First-principles data

trigonal Sr3CaAl8 in #156, neutral strontium vacancy defect (VSr) (next to 12 Al and 4 Sr), 36-atom cell, from the pure elements by BEEF-vdW (remark: doubtful: it includes the strain energy of another functional's geometry) -> ΔEf 1.78 eV
triclinic Ga5Al2N5P2 in #1, neutral gallium-on-aluminum antisite defect (GaAl) (3-fold site), 28-atom cell, from the pure elements by DFT-r2SCAN -> ΔEf 1.53 eV
AgCu2VSe4 in P-42m, neutral Ag vacancy, 32-atom cell, from the pure elements by MS1 (remark: doubtful: it includes the strain energy of another functional's geometry) -> ΔEf 0.66 eV
trigonal MoVTe4 in #164, neutral tellurium vacancy defect (Va_Te) (site 4 of 4), 36-atom cell, from the pure elements by r2SCAN+rVV10 -> ΔEf 2.07 eV
rhombohedral Sc2SnAs in #166, neutral scandium-on-arsenic antisite defect (ScAs), 28-atom cell, from the pure elements by r2SCAN+SOC -> ΔEf 6.17 eV
monoclinic Ba5Sr2Ca5 in #12, neutral calcium-on-barium antisite defect (CaBa) (next to 2 Ba, 8 Ca and 4 Sr), 36-atom cell, from the pure elements by DFT-HSE06 (remark: doubtful: it includes the strain energy of another functional's geometry) -> ΔEf 0.11 eV
hexagonal MgAg6Al in #187, neutral silver vacancy defect (VAg) (site 2 of 2), 24-atom cell, from the pure elements by DFT-PBEsol -> ΔEf 0.96 eV
orthorhombic Sc5Co2As in #69, neutral arsenic-on-cobalt antisite defect (AsCo), 32-atom cell, from the pure elements by r2SCAN+rVV10 -> ΔEf -3.01 eV
orthorhombic TaCoSi in #62, neutral cobalt-on-silicon antisite defect (CoSi), 24-atom cell, from the pure elements by DFT-HSE06 (remark: doubtful: it includes the strain energy of another functional's geometry) -> ΔEf 3.55 eV
tetragonal Ca2Pt3AlGe4 in #115, neutral platinum vacancy defect (VPt) (8-fold site), 30-atom cell, from the pure elements by DFT-PBEsol -> ΔEf 2.03 eV
monoclinic Fr2Se3 in #9, neutral helium in an interstitial position (He_i), 30-atom cell, Se-rich by DFT-r2SCAN -> ΔEf 0.25 eV
Nb6Mo5Rh in C2/m, neutral Rh-on-Mo antisite (site 2 of 3), 24-atom cell, from the pure elements by DFT-r2SCAN -> ΔEf -0.61 eV
tetragonal MnBi2Se4 in #141, neutral selenium-on-bismuth antisite defect (SeBi), 28-atom cell, from the pure elements by DFT-HSE06 (remark: doubtful: it includes the strain energy of another functional's geometry) -> ΔEf 2.53 eV
Lu4Zr3O12 in P-1, neutral Zr-on-Lu antisite (site 1 of 2), 38-atom cell, from the pure elements by r2SCAN+D3(BJ)-ATM (remark: doubtful: it includes the strain energy of another functional's geometry) -> ΔEf 2.10 eV
Cd8S2Se5Te in Cm, neutral Se vacancy (site 2 of 5), 32-atom cell, from the pure elements by DFT-r2SCAN -> ΔEf 2.97 eV
Ba3MgLa3Se8 in R-3m, neutral La vacancy, 30-atom cell, from the pure elements by r2SCAN+SOC (remark: doubtful: it includes the strain energy of another functional's geometry) -> ΔEf 5.16 eV
tetragonal Ba3Ru2O7 in #139, neutral barium vacancy defect (VBa) (12-fold site), 24-atom cell, from the pure elements by PET-OMat-S (machine-learned potential) -> ΔEf 5.38 eV
orthorhombic V3WMn4 in #47, neutral vanadium vacancy defect (Va_V) (14-fold site), 32-atom cell, from the pure elements by DFT-PBEsol -> ΔEf 3.27 eV
rhombohedral Ti4Pt3 in #148, neutral hydrogen in an interstitial position (H_i), 28-atom cell, Ti-rich by DFT-r2SCAN -> ΔEf 0.30 eV
cubic ZrNi4Ga in #216, neutral zirconium-on-nickel antisite defect (ZrNi), 24-atom cell, from the pure elements by SevenNet-0 (machine-learned potential) -> ΔEf 1.35 eV
orthorhombic Ni2InTe in #57, neutral tellurium-on-indium antisite defect (TeIn), 32-atom cell, from the pure elements by MACE-MPA-0 (machine-learned potential) -> ΔEf -0.38 eV
hexagonal CoAl3 in #194, neutral cobalt vacancy defect (VCo), 32-atom cell, Al-rich by DFT-HSE06 (remark: doubtful: it includes the strain energy of another functional's geometry) -> ΔEf 1.53 eV
Fe3RhSb8 in P2/m, neutral Fe vacancy (site 1 of 2), 24-atom cell, from the pure elements by DFT-PBEsol -> ΔEf 1.16 eV
tetragonal LiOH in #129, neutral oxygen vacancy defect (VO), 24-atom cell, from the pure elements by MACE-MPA-0 (machine-learned potential) (remark: doubtful: it includes the strain energy of another functional's geometry) -> ΔEf 4.40 eV
tetragonal ScPt5P in #123, neutral scandium vacancy defect (VSc), 28-atom cell, from the pure elements by DFT-PBEsol -> ΔEf 5.32 eV
hexagonal Zr3Nb2Ge3 in #193, neutral zirconium-on-niobium antisite defect (ZrNb), 32-atom cell, from the pure elements by r2SCAN+D3(BJ) -> ΔEf -0.33 eV
hexagonal ScPdSn in #190, neutral scandium-on-palladium antisite defect (ScPd) (10-fold site), 36-atom cell, from the pure elements by AM05 (remark: doubtful: it includes the strain energy of another functional's geometry) -> ΔEf 2.62 eV
triclinic Sr2Ca3Zn2 in #2, neutral strontium-on-calcium antisite defect (SrCa) (3-fold site), 35-atom cell, from the pure elements by DFT-HSE06 (remark: doubtful: it includes the strain energy of another functional's geometry) -> ΔEf 0.15 eV
In2Ga2AlAs5 in I-4m2, neutral As vacancy (next to 2 Ga and 2 In), 30-atom cell, from the pure elements by DFT (LDA) (remark: doubtful: it includes the strain energy of another functional's geometry) -> ΔEf 2.80 eV
rhombohedral Pt3NiCuAl3 in #146, neutral platinum-on-aluminum antisite defect (PtAl), 32-atom cell, from the pure elements by MACE-MPA-0 (machine-learned potential) -> ΔEf 1.80 eV
Ni3AuSb8 in R-3, neutral Sb-on-Ni antisite, 48-atom cell, from the pure elements by DFT-r2SCAN -> ΔEf 1.66 eV
hexagonal Mg2Ni3In in #194, neutral indium vacancy defect (VIn), 36-atom cell, from the pure elements by DFT-PBEsol -> ΔEf 2.07 eV